Relaxed structures from a DFT study of Ir(C2H4)2(acac) adsorbed on Ir(111) precovered with 6.2 CH3 per nm²

They can include metastable forms and reference structures, such as a clean host or a free molecule. Learned potentials proposed many of the starting structures, and made any amorphous part.

A slab (C19H45Ir151O2), relaxed in rev-vdW-DF2 with the first 100 atoms held:
217
Lattice="13.643 0 0 -6.8215 11.8152 0 0 0 32.5" pbc="T T F"
Ir 1.364 0.788 6
Ir 4.093 0.788 6
Ir 6.821 0.788 6
Ir 9.55 0.788 6
Ir 12.279 0.788 6
Ir 0 3.151 6
Ir 2.729 3.151 6
Ir 5.457 3.151 6
Ir 8.186 3.151 6
Ir 10.914 3.151 6
Ir -1.364 5.514 6
Ir 1.364 5.514 6
Ir 4.093 5.514 6
Ir 6.822 5.514 6
Ir 9.55 5.514 6
Ir -2.729 7.877 6
Ir 0 7.877 6
Ir 2.729 7.877 6
Ir 5.457 7.877 6
Ir 8.186 7.877 6
Ir -4.093 10.24 6
Ir -1.364 10.24 6
Ir 1.364 10.24 6
Ir 4.093 10.24 6
Ir 6.822 10.24 6
Ir 0 0 8.228
Ir 2.729 0 8.228
Ir 5.457 0 8.228
Ir 8.186 0 8.228
Ir 10.914 0 8.228
Ir -1.364 2.363 8.228
Ir 1.364 2.363 8.228
Ir 4.093 2.363 8.228
Ir 6.822 2.363 8.228
Ir 9.55 2.363 8.228
Ir -2.729 4.726 8.228
Ir 0 4.726 8.228
Ir 2.729 4.726 8.228
Ir 5.457 4.726 8.228
Ir 8.186 4.726 8.228
Ir -4.093 7.089 8.228
Ir -1.364 7.089 8.228
Ir 1.364 7.089 8.228
Ir 4.093 7.089 8.228
Ir 6.821 7.089 8.228
Ir -5.457 9.452 8.228
Ir -2.729 9.452 8.228
Ir 0 9.452 8.228
Ir 2.729 9.452 8.228
Ir 5.457 9.452 8.228
Ir 0 1.575 10.456
Ir 2.729 1.575 10.456
Ir 5.457 1.575 10.456
Ir 8.186 1.575 10.456
Ir 10.914 1.575 10.456
Ir -1.364 3.938 10.456
Ir 1.364 3.938 10.456
Ir 4.093 3.938 10.456
Ir 6.822 3.938 10.456
Ir 9.55 3.938 10.456
Ir -2.729 6.301 10.456
Ir 0 6.301 10.456
Ir 2.729 6.301 10.456
Ir 5.457 6.301 10.456
Ir 8.186 6.301 10.456
Ir -4.093 8.665 10.456
Ir -1.364 8.665 10.456
Ir 1.364 8.665 10.456
Ir 4.093 8.665 10.456
Ir 6.821 8.665 10.456
Ir -5.457 11.027 10.456
Ir -2.729 11.027 10.456
Ir 0 11.027 10.456
Ir 2.729 11.027 10.456
Ir 5.457 11.027 10.456
Ir 1.364 0.788 12.684
Ir 4.093 0.788 12.684
Ir 6.821 0.788 12.684
Ir 9.55 0.788 12.684
Ir 12.279 0.788 12.684
Ir 0 3.151 12.684
Ir 2.729 3.151 12.684
Ir 5.457 3.151 12.684
Ir 8.186 3.151 12.684
Ir 10.914 3.151 12.684
Ir -1.364 5.514 12.684
Ir 1.364 5.514 12.684
Ir 4.093 5.514 12.684
Ir 6.822 5.514 12.684
Ir 9.55 5.514 12.684
Ir -2.729 7.877 12.684
Ir 0 7.877 12.684
Ir 2.729 7.877 12.684
Ir 5.457 7.877 12.684
Ir 8.186 7.877 12.684
Ir -4.093 10.24 12.684
Ir -1.364 10.24 12.684
Ir 1.364 10.24 12.684
Ir 4.093 10.24 12.684
Ir 6.822 10.24 12.684
Ir 2.725 0.013 14.906
Ir 10.92 0.004 14.932
Ir 1.37 2.366 14.93
Ir 4.079 2.359 14.903
Ir 6.817 2.376 14.907
Ir 9.557 2.353 14.906
Ir 12.269 2.354 14.904
Ir -2.733 4.739 14.906
Ir 0.006 4.717 14.905
Ir 2.72 4.717 14.903
Ir 5.463 4.73 14.932
Ir 8.172 4.721 14.904
Ir -4.087 7.093 14.932
Ir -1.378 7.085 14.904
Ir 1.36 7.102 14.906
Ir 4.1 7.079 14.905
Ir 6.813 7.08 14.904
Ir -5.45 9.442 14.905
Ir -2.737 9.443 14.904
Ir 2.714 9.447 14.904
Ir 0.006 9.456 14.932
Ir 5.453 9.464 14.906
Ir -1.357 11.806 14.906
Ir 1.355 11.806 14.904
Ir 6.807 11.811 14.902
Ir 8.181 1.564 17.05
Ir -1.37 3.927 17.049
Ir 9.538 3.944 17.049
Ir -0.012 6.307 17.049
Ir 2.724 6.29 17.05
Ir 4.081 8.67 17.049
Ir 6.818 8.653 17.049
Ir -5.47 11.033 17.048
Ir -2.733 11.017 17.05
Ir -0.014 1.569 17.063
Ir 5.444 1.581 17.05
Ir 4.08 3.932 17.066
Ir 8.174 6.296 17.064
Ir -1.376 8.659 17.064
Ir 2.716 11.022 17.064
Ir 2.731 1.559 17.212
Ir 10.902 1.591 17.215
Ir 6.827 3.922 17.214
Ir 1.353 3.954 17.203
Ir -2.724 6.285 17.215
Ir 5.446 6.319 17.212
Ir 1.369 8.648 17.216
Ir -4.103 8.681 17.212
Ir -0.011 11.043 17.214
Ir 5.461 11.01 17.212
C 2.802 1.327 19.319
C 10.778 1.79 19.323
C 6.931 3.707 19.322
C 1.217 4.138 19.307
C -2.614 6.07 19.323
C 5.317 6.533 19.318
C 1.485 8.43 19.324
C -4.226 8.902 19.318
C 5.578 10.794 19.317
C -0.146 11.253 19.32
H 3.316 0.396 19.604
H 6.179 0.381 19.59
H 10.289 2.736 19.603
H 7.476 2.793 19.602
H -2.129 5.121 19.593
H 0.733 5.084 19.597
H 2.003 7.499 19.6
H 4.785 7.457 19.593
H -4.688 9.867 19.576
H 6.086 9.857 19.591
H 10.195 0.952 19.732
H 1.773 1.298 19.706
H 11.796 1.775 19.739
H 0.628 3.296 19.696
H 5.906 3.647 19.716
H 2.227 4.106 19.738
H 4.773 5.672 19.727
H 10.01 6.081 19.736
H 6.332 6.567 19.74
H -2.032 6.902 19.745
H 8.804 8.088 19.732
H 0.466 8.406 19.735
H -3.216 8.865 19.748
H 2.035 9.283 19.746
H -0.728 10.414 19.73
H 4.559 10.781 19.732
H 0.866 11.248 19.748
H 6.14 11.641 19.734
H 3.34 2.178 19.765
H 7.446 4.578 19.751
H -0.797 4.387 21.584
H 3.33 4.874 21.643
H 4.747 0.586 21.694
H -5.48 10.194 21.681
H 5.692 2.164 21.763
H 5.04 4.255 21.93
H 11.757 3.044 22.062
H 12.707 0.946 22.197
H 6.49 10.537 22.224
C 0.078 1.317 22.346
C 4.977 1.497 22.255
C -0.98 3.599 22.33
C 4.011 4.319 22.298
C 0.229 2.71 22.428
C -6.092 10.704 22.439
C 1.086 0.348 22.476
O 2.342 0.581 22.645
O 1.339 3.34 22.603
Ir 3.164 2.445 22.787
H -1.136 4.102 23.297
H -5.842 10.25 23.411
C 4.838 1.503 23.663
C 3.746 4.26 23.688
H 2.857 4.756 24.088
H 4.512 0.594 24.178
H 5.447 2.175 24.273
H 4.565 4.149 24.403

A slab (C19H45Ir151O2), relaxed in rev-vdW-DF2 with the first 100 atoms held:
217
Lattice="13.643 0 0 -6.8215 11.8152 0 0 0 32.5" pbc="T T F"
Ir 1.364 0.788 6
Ir 4.093 0.788 6
Ir 6.821 0.788 6
Ir 9.55 0.788 6
Ir 12.279 0.788 6
Ir 0 3.151 6
Ir 2.729 3.151 6
Ir 5.457 3.151 6
Ir 8.186 3.151 6
Ir 10.914 3.151 6
Ir -1.364 5.514 6
Ir 1.364 5.514 6
Ir 4.093 5.514 6
Ir 6.822 5.514 6
Ir 9.55 5.514 6
Ir -2.729 7.877 6
Ir 0 7.877 6
Ir 2.729 7.877 6
Ir 5.457 7.877 6
Ir 8.186 7.877 6
Ir -4.093 10.24 6
Ir -1.364 10.24 6
Ir 1.364 10.24 6
Ir 4.093 10.24 6
Ir 6.822 10.24 6
Ir 0 0 8.228
Ir 2.729 0 8.228
Ir 5.457 0 8.228
Ir 8.186 0 8.228
Ir 10.914 0 8.228
Ir -1.364 2.363 8.228
Ir 1.364 2.363 8.228
Ir 4.093 2.363 8.228
Ir 6.822 2.363 8.228
Ir 9.55 2.363 8.228
Ir -2.729 4.726 8.228
Ir 0 4.726 8.228
Ir 2.729 4.726 8.228
Ir 5.457 4.726 8.228
Ir 8.186 4.726 8.228
Ir -4.093 7.089 8.228
Ir -1.364 7.089 8.228
Ir 1.364 7.089 8.228
Ir 4.093 7.089 8.228
Ir 6.821 7.089 8.228
Ir -5.457 9.452 8.228
Ir -2.729 9.452 8.228
Ir 0 9.452 8.228
Ir 2.729 9.452 8.228
Ir 5.457 9.452 8.228
Ir 0 1.575 10.456
Ir 2.729 1.575 10.456
Ir 5.457 1.575 10.456
Ir 8.186 1.575 10.456
Ir 10.914 1.575 10.456
Ir -1.364 3.938 10.456
Ir 1.364 3.938 10.456
Ir 4.093 3.938 10.456
Ir 6.822 3.938 10.456
Ir 9.55 3.938 10.456
Ir -2.729 6.301 10.456
Ir 0 6.301 10.456
Ir 2.729 6.301 10.456
Ir 5.457 6.301 10.456
Ir 8.186 6.301 10.456
Ir -4.093 8.665 10.456
Ir -1.364 8.665 10.456
Ir 1.364 8.665 10.456
Ir 4.093 8.665 10.456
Ir 6.821 8.665 10.456
Ir -5.457 11.027 10.456
Ir -2.729 11.027 10.456
Ir 0 11.027 10.456
Ir 2.729 11.027 10.456
Ir 5.457 11.027 10.456
Ir 1.364 0.788 12.684
Ir 4.093 0.788 12.684
Ir 6.821 0.788 12.684
Ir 9.55 0.788 12.684
Ir 12.279 0.788 12.684
Ir 0 3.151 12.684
Ir 2.729 3.151 12.684
Ir 5.457 3.151 12.684
Ir 8.186 3.151 12.684
Ir 10.914 3.151 12.684
Ir -1.364 5.514 12.684
Ir 1.364 5.514 12.684
Ir 4.093 5.514 12.684
Ir 6.822 5.514 12.684
Ir 9.55 5.514 12.684
Ir -2.729 7.877 12.684
Ir 0 7.877 12.684
Ir 2.729 7.877 12.684
Ir 5.457 7.877 12.684
Ir 8.186 7.877 12.684
Ir -4.093 10.24 12.684
Ir -1.364 10.24 12.684
Ir 1.364 10.24 12.684
Ir 4.093 10.24 12.684
Ir 6.822 10.24 12.684
Ir 2.722 0.014 14.928
Ir 5.465 0.018 14.918
Ir 8.183 0.001 14.889
Ir 10.926 0.001 14.925
Ir 4.083 2.348 14.926
Ir 1.357 2.352 14.901
Ir 6.817 2.368 14.89
Ir 9.564 2.377 14.927
Ir 12.259 2.355 14.924
Ir -0.029 4.723 14.917
Ir 2.723 4.735 14.885
Ir 5.46 4.735 14.881
Ir 8.211 4.748 14.923
Ir -4.073 7.069 14.912
Ir -1.371 7.101 14.913
Ir 1.352 7.093 14.932
Ir 4.086 7.068 14.919
Ir 6.824 7.073 14.923
Ir 2.713 9.445 14.889
Ir -5.454 9.453 14.886
Ir -2.715 9.46 14.894
Ir -0.006 9.461 14.946
Ir 5.456 9.45 14.898
Ir 6.824 11.799 14.915
Ir 10.913 4.725 14.953
Ir -0.015 1.526 17.043
Ir 8.162 1.602 17.018
Ir 1.382 3.945 17.029
Ir 6.823 3.946 17.022
Ir 4.059 3.962 17.026
Ir -4.072 8.676 17.005
Ir 4.093 8.653 17.039
Ir 6.79 8.658 17.03
Ir 2.728 10.964 17.037
Ir -2.707 11.059 17.048
Ir -0.01 6.258 17.064
Ir 10.86 1.515 17.171
Ir 2.69 1.601 17.211
Ir 5.455 1.636 17.197
Ir -1.355 3.85 17.161
Ir 9.515 3.958 17.201
Ir -2.665 6.305 17.25
Ir 2.687 6.319 17.197
Ir 5.446 6.252 17.181
Ir 8.202 6.367 17.175
Ir -1.383 8.743 17.171
Ir 1.372 8.657 17.161
Ir -5.428 10.993 17.192
Ir 5.475 10.982 17.208
Ir 0.028 11.071 17.184
O -0.36 6.317 19.07
C 10.28 1.028 19.155
C -0.973 3.342 19.182
C 5.491 5.687 19.226
C -1.732 6.741 19.201
C 8.122 7.073 19.18
C -1.855 8.259 19.213
C 2.458 1.895 19.298
C 5.524 2.068 19.273
H -0.459 2.371 19.322
C 9.196 3.975 19.29
H 7.338 7.839 19.335
H 4.172 7.944 19.262
H -2.917 8.52 19.338
C -5.019 10.731 19.253
C 5.567 10.697 19.307
C 0.266 11.301 19.265
H 3.201 11.78 19.295
H 6.261 4.928 19.435
H -3.954 10.929 19.448
H 7.583 0.43 19.52
H 9.409 1.604 19.481
H 4.927 2.954 19.524
H 4.523 5.269 19.521
H 9.073 7.516 19.499
H 1.42 1.739 19.615
H 6.556 2.24 19.606
H 2.76 2.91 19.586
H 8.22 3.537 19.552
H -0.353 4.132 19.618
Ir 1.468 7.347 19.575
H -5.254 9.716 19.598
H 6.226 9.864 19.579
H 11.718 3.269 19.715
H 9.232 4.993 19.668
H 0.852 10.473 19.657
H 4.571 10.477 19.699
H -0.728 11.305 19.721
H 3.096 1.171 19.816
H 5.115 1.206 19.813
H 11.143 1.245 19.803
H 9.976 3.391 19.783
H 7.877 6.222 19.827
H 5.71 6.578 19.825
H 2.619 9.779 19.784
H -5.615 11.455 19.82
H 5.949 11.616 19.774
H 1.331 4.689 20.081
C 3.493 7.843 20.119
C -1.146 8.875 20.336
C 2.637 8.903 20.435
H -2.261 5.038 20.471
H 3.016 5.236 20.548
C 1.951 5.461 20.54
C -2.282 6.129 20.48
H -3.311 6.461 20.665
O 0.035 8.621 20.658
H -2.6 10.418 20.761
H 3.855 7.175 20.903
H -1.666 6.472 21.331
C -1.921 9.738 21.293
C 1.4 6.331 21.504
H 2.276 9.064 21.454
H 0.359 6.219 21.811
H -2.556 9.075 21.909
H -1.245 10.298 21.95
H 2.045 6.823 22.238

A slab (C19H45Ir151O2), relaxed in rev-vdW-DF2 with the first 100 atoms held:
217
Lattice="13.643 0 0 -6.8215 11.8152 0 0 0 32.5" pbc="T T F"
Ir 1.364 0.788 6
Ir 4.093 0.788 6
Ir 6.821 0.788 6
Ir 9.55 0.788 6
Ir 12.279 0.788 6
Ir 0 3.151 6
Ir 2.729 3.151 6
Ir 5.457 3.151 6
Ir 8.186 3.151 6
Ir 10.914 3.151 6
Ir -1.364 5.514 6
Ir 1.364 5.514 6
Ir 4.093 5.514 6
Ir 6.822 5.514 6
Ir 9.55 5.514 6
Ir -2.729 7.877 6
Ir 0 7.877 6
Ir 2.729 7.877 6
Ir 5.457 7.877 6
Ir 8.186 7.877 6
Ir -4.093 10.24 6
Ir -1.364 10.24 6
Ir 1.364 10.24 6
Ir 4.093 10.24 6
Ir 6.822 10.24 6
Ir 0 0 8.228
Ir 2.729 0 8.228
Ir 5.457 0 8.228
Ir 8.186 0 8.228
Ir 10.914 0 8.228
Ir -1.364 2.363 8.228
Ir 1.364 2.363 8.228
Ir 4.093 2.363 8.228
Ir 6.822 2.363 8.228
Ir 9.55 2.363 8.228
Ir -2.729 4.726 8.228
Ir 0 4.726 8.228
Ir 2.729 4.726 8.228
Ir 5.457 4.726 8.228
Ir 8.186 4.726 8.228
Ir -4.093 7.089 8.228
Ir -1.364 7.089 8.228
Ir 1.364 7.089 8.228
Ir 4.093 7.089 8.228
Ir 6.821 7.089 8.228
Ir -5.457 9.452 8.228
Ir -2.729 9.452 8.228
Ir 0 9.452 8.228
Ir 2.729 9.452 8.228
Ir 5.457 9.452 8.228
Ir 0 1.575 10.456
Ir 2.729 1.575 10.456
Ir 5.457 1.575 10.456
Ir 8.186 1.575 10.456
Ir 10.914 1.575 10.456
Ir -1.364 3.938 10.456
Ir 1.364 3.938 10.456
Ir 4.093 3.938 10.456
Ir 6.822 3.938 10.456
Ir 9.55 3.938 10.456
Ir -2.729 6.301 10.456
Ir 0 6.301 10.456
Ir 2.729 6.301 10.456
Ir 5.457 6.301 10.456
Ir 8.186 6.301 10.456
Ir -4.093 8.665 10.456
Ir -1.364 8.665 10.456
Ir 1.364 8.665 10.456
Ir 4.093 8.665 10.456
Ir 6.821 8.665 10.456
Ir -5.457 11.027 10.456
Ir -2.729 11.027 10.456
Ir 0 11.027 10.456
Ir 2.729 11.027 10.456
Ir 5.457 11.027 10.456
Ir 1.364 0.788 12.684
Ir 4.093 0.788 12.684
Ir 6.821 0.788 12.684
Ir 9.55 0.788 12.684
Ir 12.279 0.788 12.684
Ir 0 3.151 12.684
Ir 2.729 3.151 12.684
Ir 5.457 3.151 12.684
Ir 8.186 3.151 12.684
Ir 10.914 3.151 12.684
Ir -1.364 5.514 12.684
Ir 1.364 5.514 12.684
Ir 4.093 5.514 12.684
Ir 6.822 5.514 12.684
Ir 9.55 5.514 12.684
Ir -2.729 7.877 12.684
Ir 0 7.877 12.684
Ir 2.729 7.877 12.684
Ir 5.457 7.877 12.684
Ir 8.186 7.877 12.684
Ir -4.093 10.24 12.684
Ir -1.364 10.24 12.684
Ir 1.364 10.24 12.684
Ir 4.093 10.24 12.684
Ir 6.822 10.24 12.684
Ir 2.725 0.012 14.905
Ir 10.921 0.004 14.932
Ir 1.37 2.368 14.931
Ir 4.08 2.359 14.903
Ir 6.818 2.376 14.906
Ir 9.558 2.353 14.906
Ir 12.27 2.354 14.904
Ir -2.732 4.739 14.907
Ir 0.007 4.717 14.906
Ir 2.72 4.717 14.904
Ir 5.463 4.729 14.929
Ir 8.172 4.721 14.904
Ir -4.086 7.093 14.932
Ir -1.378 7.085 14.904
Ir 1.36 7.102 14.907
Ir 4.099 7.08 14.905
Ir 6.814 7.08 14.904
Ir -5.449 9.443 14.905
Ir -2.737 9.442 14.904
Ir 2.714 9.448 14.904
Ir 0.007 9.456 14.932
Ir 5.453 9.465 14.906
Ir -1.356 11.806 14.906
Ir 1.356 11.806 14.905
Ir 6.807 11.811 14.904
Ir 5.448 1.582 17.049
Ir -1.368 3.928 17.05
Ir 9.539 3.944 17.05
Ir 4.081 8.671 17.048
Ir 6.819 8.655 17.047
Ir -5.468 11.034 17.048
Ir -2.733 11.015 17.049
Ir -0.011 1.57 17.064
Ir 8.182 1.565 17.05
Ir 4.082 3.934 17.064
Ir -0.011 6.307 17.05
Ir 2.724 6.29 17.05
Ir 8.176 6.296 17.064
Ir -1.376 8.658 17.065
Ir 2.717 11.023 17.065
Ir 2.736 1.561 17.204
Ir 10.905 1.592 17.213
Ir 6.824 3.924 17.211
Ir 1.353 3.954 17.215
Ir -2.724 6.285 17.217
Ir 5.446 6.318 17.2
Ir 1.371 8.648 17.218
Ir -4.104 8.681 17.217
Ir -0.011 11.043 17.214
Ir 5.463 11.01 17.217
C 2.864 1.347 19.306
C 10.783 1.798 19.321
C 6.924 3.713 19.317
C 1.231 4.148 19.324
C -2.611 6.068 19.325
C 5.339 6.548 19.3
C 1.496 8.431 19.326
C -4.239 8.889 19.325
C 5.579 10.789 19.325
C -0.147 11.246 19.321
H 3.375 0.411 19.576
H 6.169 0.369 19.598
H 10.258 2.726 19.595
H 7.406 2.762 19.589
H -2.072 5.149 19.601
H 0.757 5.1 19.608
H 2.025 7.507 19.6
H 4.791 7.463 19.574
H -4.76 9.819 19.598
H 6.115 9.868 19.599
H 10.235 0.938 19.731
H 1.844 1.33 19.718
H 11.798 1.827 19.742
H 3.422 2.195 19.729
H 0.635 3.317 19.729
H 5.906 3.727 19.735
H 2.247 4.114 19.743
H 7.505 4.543 19.744
H 4.828 5.679 19.739
H 10.012 6.02 19.733
H 6.361 6.612 19.699
H -2.081 6.932 19.749
H 8.847 8.034 19.736
H 0.478 8.395 19.739
H -3.225 8.909 19.748
H 2.038 9.291 19.746
H -0.718 10.398 19.729
H 4.559 10.743 19.733
H 0.868 11.248 19.744
H 6.111 11.652 19.75
H 8.759 2.118 21.556
H 2.871 5.229 21.788
H 7.317 5.972 21.918
H 3.811 6.799 21.983
H 8.152 0.526 22.112
H 2.379 1.188 22.134
H 5.958 7.184 22.184
H -3.242 11.667 22.193
H 5.863 0.35 22.289
C 8.21 1.594 22.353
C 3.544 5.829 22.411
C 5.703 1.415 22.45
C 6.851 2.217 22.517
C 3.274 0.805 22.641
C 4.372 1.832 22.596
C 6.487 6.3 22.552
O 3.971 3.05 22.738
O 6.876 3.488 22.734
Ir 5.217 4.654 22.947
H 8.787 1.729 23.28
H 3.006 0.623 23.695
C 3.557 5.634 23.813
C 6.504 6 23.935
H 2.894 4.889 24.263
H 7.343 5.437 24.355
H 3.834 6.455 24.48
H 5.99 6.648 24.648

A slab (C19H45Ir151O2), relaxed in rev-vdW-DF2 with the first 100 atoms held:
217
Lattice="13.643 0 0 -6.8215 11.8152 0 0 0 32.5" pbc="T T F"
Ir 1.364 0.788 6
Ir 4.093 0.788 6
Ir 6.821 0.788 6
Ir 9.55 0.788 6
Ir 12.279 0.788 6
Ir 0 3.151 6
Ir 2.729 3.151 6
Ir 5.457 3.151 6
Ir 8.186 3.151 6
Ir 10.914 3.151 6
Ir -1.364 5.514 6
Ir 1.364 5.514 6
Ir 4.093 5.514 6
Ir 6.822 5.514 6
Ir 9.55 5.514 6
Ir -2.729 7.877 6
Ir 0 7.877 6
Ir 2.729 7.877 6
Ir 5.457 7.877 6
Ir 8.186 7.877 6
Ir -4.093 10.24 6
Ir -1.364 10.24 6
Ir 1.364 10.24 6
Ir 4.093 10.24 6
Ir 6.822 10.24 6
Ir 0 0 8.228
Ir 2.729 0 8.228
Ir 5.457 0 8.228
Ir 8.186 0 8.228
Ir 10.914 0 8.228
Ir -1.364 2.363 8.228
Ir 1.364 2.363 8.228
Ir 4.093 2.363 8.228
Ir 6.822 2.363 8.228
Ir 9.55 2.363 8.228
Ir -2.729 4.726 8.228
Ir 0 4.726 8.228
Ir 2.729 4.726 8.228
Ir 5.457 4.726 8.228
Ir 8.186 4.726 8.228
Ir -4.093 7.089 8.228
Ir -1.364 7.089 8.228
Ir 1.364 7.089 8.228
Ir 4.093 7.089 8.228
Ir 6.821 7.089 8.228
Ir -5.457 9.452 8.228
Ir -2.729 9.452 8.228
Ir 0 9.452 8.228
Ir 2.729 9.452 8.228
Ir 5.457 9.452 8.228
Ir 0 1.575 10.456
Ir 2.729 1.575 10.456
Ir 5.457 1.575 10.456
Ir 8.186 1.575 10.456
Ir 10.914 1.575 10.456
Ir -1.364 3.938 10.456
Ir 1.364 3.938 10.456
Ir 4.093 3.938 10.456
Ir 6.822 3.938 10.456
Ir 9.55 3.938 10.456
Ir -2.729 6.301 10.456
Ir 0 6.301 10.456
Ir 2.729 6.301 10.456
Ir 5.457 6.301 10.456
Ir 8.186 6.301 10.456
Ir -4.093 8.665 10.456
Ir -1.364 8.665 10.456
Ir 1.364 8.665 10.456
Ir 4.093 8.665 10.456
Ir 6.821 8.665 10.456
Ir -5.457 11.027 10.456
Ir -2.729 11.027 10.456
Ir 0 11.027 10.456
Ir 2.729 11.027 10.456
Ir 5.457 11.027 10.456
Ir 1.364 0.788 12.684
Ir 4.093 0.788 12.684
Ir 6.821 0.788 12.684
Ir 9.55 0.788 12.684
Ir 12.279 0.788 12.684
Ir 0 3.151 12.684
Ir 2.729 3.151 12.684
Ir 5.457 3.151 12.684
Ir 8.186 3.151 12.684
Ir 10.914 3.151 12.684
Ir -1.364 5.514 12.684
Ir 1.364 5.514 12.684
Ir 4.093 5.514 12.684
Ir 6.822 5.514 12.684
Ir 9.55 5.514 12.684
Ir -2.729 7.877 12.684
Ir 0 7.877 12.684
Ir 2.729 7.877 12.684
Ir 5.457 7.877 12.684
Ir 8.186 7.877 12.684
Ir -4.093 10.24 12.684
Ir -1.364 10.24 12.684
Ir 1.364 10.24 12.684
Ir 4.093 10.24 12.684
Ir 6.822 10.24 12.684
Ir 2.714 0.016 14.932
Ir 5.459 0.017 14.924
Ir 1.36 2.339 14.924
Ir 4.085 2.349 14.932
Ir -1.356 2.35 14.89
Ir 6.817 2.364 14.902
Ir 9.551 2.371 14.897
Ir -0.004 4.734 14.88
Ir 2.725 4.735 14.885
Ir 5.456 4.74 14.884
Ir 8.204 4.747 14.913
Ir 10.897 4.735 14.904
Ir -4.082 7.079 14.911
Ir -1.376 7.105 14.9
Ir 1.359 7.108 14.93
Ir 4.083 7.081 14.928
Ir 6.822 7.079 14.926
Ir -5.461 9.464 14.894
Ir -2.717 9.459 14.897
Ir 2.712 9.46 14.914
Ir 5.45 9.456 14.898
Ir 1.361 11.798 14.909
Ir 4.096 11.796 14.917
Ir -0.008 9.458 14.957
Ir -6.818 11.812 14.96
Ir 8.166 1.588 17.018
Ir 10.934 1.585 17.015
Ir -1.379 3.927 17.02
Ir 1.369 3.938 17.035
Ir 4.059 3.967 17.028
Ir 6.83 3.96 17.022
Ir -0.003 6.266 17.035
Ir -4.093 8.679 17.013
Ir 4.081 8.664 17.05
Ir 6.799 8.658 17.036
Ir -2.723 11.044 17.05
Ir -0.041 1.612 17.198
Ir 2.722 1.598 17.209
Ir 5.477 1.642 17.198
Ir 9.541 3.914 17.203
Ir -2.68 6.267 17.225
Ir 2.691 6.312 17.191
Ir 5.452 6.266 17.187
Ir 8.211 6.348 17.185
Ir -1.395 8.701 17.194
Ir 1.369 8.658 17.173
Ir -5.428 10.997 17.2
Ir -0.016 11.045 17.177
Ir 5.456 10.979 17.199
Ir 2.73 11.064 17.177
O -0.393 6.162 19.023
C 9.549 0.166 19.104
H 8.82 0.99 19.219
C 5.528 5.667 19.221
C -1.761 6.592 19.169
C 8.223 6.88 19.239
C -1.882 8.112 19.238
C 2.746 1.826 19.31
C -0.488 1.946 19.252
C 5.71 2.085 19.262
C 9.377 3.612 19.287
H 4.101 7.841 19.306
C 5.456 10.528 19.278
C -5.08 10.705 19.273
C -0.116 11.052 19.27
H 10.53 0.564 19.396
H 6.313 4.918 19.408
H -2.945 8.372 19.35
H 12.079 1.897 19.475
H 6.767 2.179 19.546
H 5.205 3.016 19.537
H 4.57 5.231 19.524
H 9.173 7.332 19.542
H 7.426 7.604 19.468
H 6.171 9.733 19.529
H -4.018 10.871 19.503
H 3.188 2.789 19.588
H -0.13 2.934 19.576
H 8.472 3.049 19.551
Ir 1.417 7.165 19.576
H -5.352 9.691 19.595
H 0.481 10.221 19.645
H 4.464 10.195 19.594
H -1.162 10.941 19.582
H 7.087 0.171 19.679
H 3.347 1.022 19.746
H 1.738 1.779 19.715
H 10.249 3.067 19.673
H 0.013 1.168 19.843
H 5.268 1.26 19.828
H 9.319 4.587 19.77
H 8.046 5.974 19.834
H 5.746 6.551 19.831
H 2.43 11.221 19.836
H -5.676 11.434 19.835
H 5.727 11.434 19.832
H 1.207 4.497 19.859
H 2.489 9.56 20.028
C 3.439 7.639 20.155
H -2.13 4.781 20.294
H 2.925 4.944 20.33
C 1.868 5.204 20.369
C -2.263 5.864 20.403
C -1.207 8.642 20.425
H -3.315 6.082 20.616
C 2.557 8.633 20.591
O -0.034 8.354 20.755
H 3.817 6.899 20.862
H -2.781 10.032 20.96
H -1.671 6.19 21.277
C 1.365 6.008 21.415
C -2.01 9.413 21.437
H 2.212 8.68 21.627
H 0.33 5.897 21.741
H -2.534 8.678 22.075
H -1.355 10.022 22.071
H 2.043 6.415 22.171
